amorphous InGaZnO4 of low density (5.53 g/cm³), O atom (neighbours Ga at 1.84 Å (which has 4 O), Zn at 1.92 Å (4 O), In at 2.07 Å (5 O)), defect-free, quenched sample 8, 1 eV broadening, energy scale calibrated to ZnO's measured peak
functional: r²SCAN with half a core hole
remark: such values missed their lab check; a learned potential made the glass
oxygen K-edge XAS onset (0.25 Mb cross-section threshold): 532.66 eV
E<sub>centroid</sub> (O K-edge XAS, 528–548 eV): 538.75 eV
X-ray absorption peak energy E<sub>p</sub> (O K edge, 1st of 2 peaks): 535.3 eV
absorption peak position E<sub>peak</sub> at the O K edge (peak 2 of 2): 537.1 eV

restructured α-cristobalite-phase SiO<sub>2</sub>(101) with NH<sub>2</sub> present, after adsorbing 4.9 HF per square nanometre, reaction HF(g) → HF(surface, split or whole), periodic surface cell, 1.63 nm² in area
functional: rev-vdW-DF2//r²SCAN+rVV10
remark: not checked against measurements; the surface is metastable, as it has a lower form
mean reaction energy between zero coverage and this coverage: -1.14 eV
mean differential reaction energy over the coverage step from 3.7 per nm² to this coverage: -1.20 eV

reaction Ru(dmpd)2* + H* → Ru(dmpd)* + Hdmpd* on Ru(0001), Hdmpd: 2,4-dimethyl-1,3-pentadiene, dmpd: 2,4-dimethylpentadienyl
functional: harmonic transition-state theory on optB88-vdW//rev-vdW-DF2
remark: the same calculation in rev-vdW-DF2 missed its lab check on barriers; the path may rise further; the barrier may be far too high, as the path may not begin at the reactant's lowest pose; only an estimate, as no saddle converged
log10 k<sub>fwd</sub> (s⁻¹ per site, unit coverages) at 200 °C: 6.0
log10 k<sub>fwd</sub> (s⁻¹ per site, unit coverages) at 300 °C: 7.1
log10 k<sub>fwd</sub> (s⁻¹ per site, unit coverages) at 400 °C: 7.8
log10 of the backward rate constant in site⁻¹ s⁻¹ at 300 °C and unit coverages: -12.8

diffusion of the interstitial B along the (103)[010] symmetric tilt grain boundary in C11b MoSi2
functional: PBEsol
remark: not checked against measurements
migration barrier along [010]: 2.70 eV
migration barrier along [-301]: 2.73 eV
migration barrier along the easiest direction, referenced to bulk: 0.75 eV
migration barrier in the easiest direction minus the bulk's, plus the segregation energy: 0.18 eV